Computed values

Formula, System, Method, Remark, Thermochemical onset at 0 K [eV]
the gas-phase dissociative electron attachment e⁻ + AlMeI2 → AlI2⁻ + CH3, -, ωB97M-V//ωB97X-D3(BJ), not checked against measurements, 0.73
CF⁻ + Br dissociation channel of electron attachment to an isolated CFBr molecule, -, B2GP-PLYP-D3(BJ)//ωB97X-D3(BJ), not checked against measurements, 2.13
gas-phase dissociative ionization e⁻ + CH2C≡CH → C2H⁺ + CH2 + 2 e⁻, parent molecule: propargyl radical, B2GP-PLYP-D3(BJ)//ωB97X-D3(BJ), not checked against measurements, 17.82
gas-phase dissociative ionization e⁻ + SiF(OMe) → Si(OMe) + F⁺ + 2 e⁻, -, CCSD(T)//ωB97X-D3(BJ), not checked against measurements, 23.85
gas-phase dissociative ionization e⁻ + SnMe3(CH2SiMe3) → SnMe2(CH2SiMe3) + CH3⁺ + 2 e⁻, -, r2SCAN-D4//ωB97X-D3(BJ), not checked against measurements, 12.83
CoS⁻ + S dissociation channel of electron attachment to an isolated CoS2 molecule, -, r2SCAN-D4//ωB97X-D3(BJ), not checked against measurements; a ground state's spin is unsure, 1.21
gas-phase dissociative electron attachment e⁻ + CoMe(CO)4 → Co(CO)4⁻ + CH3, -, r2SCAN-D4//ωB97X-D3(BJ), not checked against measurements; the double hybrid and the other functionals disagree, -1.39
gas-phase dissociative electron attachment e⁻ + SnMe2(OMe)2 → SnMe2(OMe)⁻ + OCH3, -, ωB97M-V//ωB97X-D3(BJ), not checked against measurements, 1.48
fragmentation of gaseous MoF5(NCO) into MoF5 and NCO⁻ upon electron capture, -, B2GP-PLYP-D3(BJ)//ωB97X-D3(BJ), not checked against measurements, -0.87
gas-phase dissociative ionization e⁻ + BH2(NEtMe) → BH(NEtMe) + H⁺ + 2 e⁻, -, ωB97M-V//ωB97X-D3(BJ), not checked against measurements, 18.03
gas-phase dissociative electron attachment e⁻ + ZnH(OiPr) → ZnH + OiPr⁻, -, PBE0-D3(BJ)//ωB97X-D3(BJ), not checked against measurements, 1.96
gas-phase dissociative ionization e⁻ + SiH2Et2 → SiHEt2 + H⁺ + 2 e⁻, -, r2SCAN-D4//ωB97X-D3(BJ), not checked against measurements, 17.37
the gas-phase dissociative electron attachment e⁻ + VCl3(SH) → VCl2(SH) + Cl⁻, -, r2SCAN-D4//ωB97X-D3(BJ), not checked against measurements, 0.01
gas-phase ion-pair formation e⁻ + Nb(NtBu)Cl2 → NbCl2⁻ + NtBu⁺ (rearranged) + e⁻, -, B2GP-PLYP-D3(BJ)//ωB97X-D3(BJ), not checked against measurements; a ground state's spin is unsure, 10.44
gas-phase dissociative electron attachment e⁻ + MgCl(OiPr) → MgCl⁻ + OiPr, -, ωB97M-V//ωB97X-D3(BJ), not checked against measurements, 2.49
the gas-phase dissociative electron attachment e⁻ + YF → Y + F⁻, -, PBE0-D3(BJ)//ωB97X-D3(BJ), not checked against measurements; an atom's spin-orbit lowering may be too small, 3.47